DFT results

ωB97M-V/C-PCM//B3LYP-D4 gives Ge-Ge scission by HF<sub>2</sub>⁻(aq) (Ge model cluster: GeH(GeH<sub>3</sub>)F-GeH<sub>3</sub>) (3 extra explicit H2O, [etchant] = 1 M, associative pathway) (remark: this method missed its lab check; no saddle was found, so a constrained structure stands in for it) a Gibbs energy of the first transition state relative to the separated reactants (Ge-F forms, 25 °C) of 53.9 kJ/mol and a Gibbs energy of the second transition state relative to the separated reactants (Ge-Ge breaks, 25 °C) of 138.3 kJ/mol.